A neutral Hf vacancy (VHf) in HfGeO₄ (Cmmm, No. 65) (24-atom simulation cell) was studied in vdW-DF2 (remark: doubtful: the moment doesn't fit the electron count, so bands are partly filled on this k-mesh), where its net spin magnetization integrated over the cell equals 3.708 μ_B and its largest local magnetic moment (spin contribution) equals 0.743 μ_B.
Within DFT (PBEsol), a neutral Si vacancy (VSi) (site 3 of 4) in ordered Si₀.₅Ge₀.₃₇₅Sn₀.₁₂₅ (Pm, No. 6) (+0.75% biaxial strain in the (100) plane of the ordered structure, 32-atom supercell) (remark: doubtful) is found to have a net spin magnetization integrated over the cell of 0.342 μ_B and a largest local magnetic moment (spin contribution) of 0.055 μ_B.
A neutral Si vacancy (VSi) in ZnSiN₂ (P3m1, No. 156) (36-atom simulation cell) was studied in PBE+D3(BJ) (remark: doubtful: the moment doesn't fit the electron count, so bands are partly filled on this k-mesh), where its net spin magnetization integrated over the cell equals 2.222 μ_B and its largest local magnetic moment (spin contribution) equals 1.018 μ_B.
Within revPBE+D3(BJ), a neutral La vacancy (VLa) in La₃AgGeS₇ (P6₃, No. 173) (24-atom simulation cell) (remark: doubtful: the moment doesn't fit the electron count, so bands are partly filled on this k-mesh) is found to have a net spin magnetization integrated over the cell of 0.881 μ_B and a largest local magnetic moment (spin contribution) of 0.258 μ_B.
Within r2SCAN meta-GGA, a Sn substitutional on P (SnP) in β-CrPO₄ (Cmcm, No. 63) (doped with 16.7% tin) (remark: not the ground state) is found to have a net spin magnetization integrated over the cell of 17 μ_B and a largest local magnetic moment (spin contribution) of 2.844 μ_B.
Within DFT (PBEsol), a neutral Zr-on-Ba antisite in Ba2ZrHfO6 (P4/mmm) (30-atom cell) (remark: doubtful: the moment doesn't fit the electron count, so bands are partly filled on this k-mesh) is found to have a net spin magnetization integrated over the cell of 1.7 μ_B and a largest local magnetic moment (spin contribution) of 0.797 μ_B.
Within DFT (PBEsol), a Pb substitutional on In (PbIn) (site 1 of 3) in In₇PAs₆ (R3, No. 146) (substitution level 1/14) (remark: doubtful) is found to have a net spin magnetization integrated over the cell of 0.236 μ_B and a largest local magnetic moment (spin contribution) of 0.022 μ_B.
A Fe substitutional on Zn (FeZn) in ordered Mg₀.₅Zn₀.₅O (P3m1, No. 156) (substitution level 1/9) was studied in DFT (PBEsol) (remark: doubtful: the moment doesn't fit the electron count, so bands are partly filled on this k-mesh), where its net spin magnetization integrated over the cell equals 4.175 μ_B and its largest local magnetic moment (spin contribution) equals 3.560 μ_B.
Within rSCAN, a neutral Si vacancy in willemite-II Si3N4 (I-43d) (28-atom cell) is found to have a net spin magnetization integrated over the cell of 4 μ_B and a largest local magnetic moment (spin contribution) of 0.267 μ_B.
A neutral Al-on-As antisite (AlAs) (next to 1 Al and 3 In) in ordered In₀.₅Al₀.₅As (Ima2, No. 46) (32-atom simulation cell) was studied in r²SCAN+rVV10 (remark: doubtful: the moment doesn't fit the electron count, so bands are partly filled on this k-mesh), where its net spin magnetization integrated over the cell equals 0.666 μ_B and its largest local magnetic moment (spin contribution) equals 0.069 μ_B.
A N substitutional on O (NO) (site 3 of 3) in GeSi₂O₆ (C2, No. 5) (doped with 16.7% nitrogen) was studied in AM05, where its net spin magnetization integrated over the cell equals 1 μ_B and its largest local magnetic moment (spin contribution) equals 0.748 μ_B.
Within HSE06 hybrid DFT, a Cd substitutional on Mn (CdMn) in monoclinic CuMnO₂ (substitution level 1/9) (remark: not the ground state) is found to have a net spin magnetization integrated over the cell of 31 μ_B and a largest local magnetic moment (spin contribution) of 3.387 μ_B.
Within TASK, an O substitutional on F (OF) in LiF (substitution level 1/27) is found to have a net spin magnetization integrated over the cell of 1 μ_B and a largest local magnetic moment (spin contribution) of 0.541 μ_B.
A neutral K vacancy (VK) in orthorhombic perovskite KNbO₃ (30-atom simulation cell) was studied in PBE0 (remark: doubtful), where its net spin magnetization integrated over the cell equals 0.002 μ_B and its largest local magnetic moment (spin contribution) equals 0.001 μ_B.
In substituting for Sn in cotunnite-type SnCl2 (Pnma) (1 in 8) was studied in rev-vdW-DF2, where its net spin magnetization integrated over the cell equals 0.999 μ_B and its largest local magnetic moment (spin contribution) equals 0.382 μ_B.
Within DFT (PBEsol), a Sb substitutional on Se (SbSe) in ordered MnSe₀.₅Te₀.₅ (P6̄m2, No. 187) (substitution level 1/9) is found to have a net spin magnetization integrated over the cell of 0.026 μ_B and a largest local magnetic moment (spin contribution) of 3.734 μ_B.
Br substituting for Se in HfZr2S5Se (P3m1) (1 in 4) was studied in PBE+D3(BJ) (remark: doubtful), where its net spin magnetization integrated over the cell equals 0.293 μ_B and its largest local magnetic moment (spin contribution) equals 0.037 μ_B.
Co substituting for Fe in ε-FeSi (P213) (12.5% Co) was studied in r2SCAN meta-GGA (remark: doubtful: the moment doesn't fit the electron count, so bands are partly filled on this k-mesh), where its net spin magnetization integrated over the cell equals 7.163 μ_B and its largest local magnetic moment (spin contribution) equals 1.335 μ_B.
Within TPSS, a neutral Se-on-W antisite (SeW) in ordered W₀.₅Mo₀.₅Se₂ (P6̄m2, No. 187) (24-atom simulation cell) (remark: doubtful) is found to have a net spin magnetization integrated over the cell of 0.125 μ_B and a largest local magnetic moment (spin contribution) of 0.067 μ_B.
A Bi substitutional on Ca (BiCa) in cubic perovskite CsCaF₃ (Pm3̄m, No. 221) (substitution level 1/7) was studied in DFT (PBEsol), where its net spin magnetization integrated over the cell equals 1 μ_B and its largest local magnetic moment (spin contribution) equals 0.377 μ_B.
Within DFT (PBE), a N substitutional on O (NO) (site 4 of 5) in ordered Mg₀.₄Zn₀.₆O (R3m, No. 160) (doped with 6.67% nitrogen) is found to have a net spin magnetization integrated over the cell of 0.997 μ_B and a largest local magnetic moment (spin contribution) of 0.465 μ_B.
Within r2SCAN meta-GGA, a neutral Bi vacancy (4-fold site) in a sheet of Bi2OSe2 (20-atom cell) (remark: doubtful: the moment doesn't fit the electron count, so bands are partly filled on this k-mesh) is found to have a net spin magnetization integrated over the cell of 0.750 μ_B and a largest local magnetic moment (spin contribution) of 0.199 μ_B.
A neutral Si vacancy in GeSiO4 (P-421m) (24-atom cell) was studied in DFT (PBE) (remark: doubtful: the moment doesn't fit the electron count, so bands are partly filled on this k-mesh), where its net spin magnetization integrated over the cell equals 3.656 μ_B and its largest local magnetic moment (spin contribution) equals 0.486 μ_B.
A Ca substitutional on Sr (CaSr) in SrRuO₃ (Imma, No. 74) (substitution level 1/6) was studied in HSE06 hybrid DFT, where its net spin magnetization integrated over the cell equals 12 μ_B and its largest local magnetic moment (spin contribution) equals 1.198 μ_B.
Within DFT-LDA, an In substitutional on Si (InSi) (site 2 of 2) in ordered Ge₁.₅Si₁.₅N₄ (C2, No. 5) (substitution level 1/6) (remark: doubtful: the moment doesn't fit the electron count, so bands are partly filled on this k-mesh) is found to have a net spin magnetization integrated over the cell of 0.892 μ_B and a largest local magnetic moment (spin contribution) of 0.091 μ_B.
A N substitutional on O (N_O) (site 1 of 4) in TaNbV₂O₁₀ (P4, No. 75) (doped with 5% nitrogen) was studied in DFT (PBEsol), where its net spin magnetization integrated over the cell equals 1 μ_B and its largest local magnetic moment (spin contribution) equals 0.424 μ_B.
Neutral interstitial F (Fᵢ) in NiO (R3̄m, No. 166) (28-atom simulation cell) was studied in r2SCAN meta-GGA, where its net spin magnetization integrated over the cell equals 1 μ_B and its largest local magnetic moment (spin contribution) equals 1.570 μ_B.
Within PW91, a Sb substitutional on Ca (SbCa) in hydrophilite (CaCl₂) (doped with 25% antimony) is found to have a net spin magnetization integrated over the cell of 1 μ_B and a largest local magnetic moment (spin contribution) of 0.364 μ_B.
Within PBE+D3(BJ), a Zn substitutional on In (ZnIn) (site 3 of 4) in ordered InSe₀.₅S₀.₅ (P3m1, No. 156) (substitution level 1/16) (remark: doubtful: the moment doesn't fit the electron count, so bands are partly filled on this k-mesh) is found to have a net spin magnetization integrated over the cell of 0.556 μ_B and a largest local magnetic moment (spin contribution) of 0.031 μ_B.
Within DFT (PBEsol), neutral interstitial H (Hᵢ) in PbAl₂S₄ (Cccm, No. 66) (28-atom simulation cell) is found to have a net spin magnetization integrated over the cell of 1 μ_B and a largest local magnetic moment (spin contribution) of 0.109 μ_B.
Within DFT (PBE), a neutral Si vacancy (VSi) (site 1 of 3) in Ti₂Si₃C₅ (P3m1, No. 156) (30-atom simulation cell) (remark: doubtful: the moment doesn't fit the electron count, so bands are partly filled on this k-mesh) is found to have a net spin magnetization integrated over the cell of 0.880 μ_B and a largest local magnetic moment (spin contribution) of 0.174 μ_B.
A Bi substitutional on Ge (BiGe) (site 3 of 5) in Ge₅Si₉ (R3m, No. 160) (doped with 20% bismuth) was studied in SCAN (remark: doubtful), where its net spin magnetization integrated over the cell equals 0.489 μ_B and its largest local magnetic moment (spin contribution) equals 0.101 μ_B.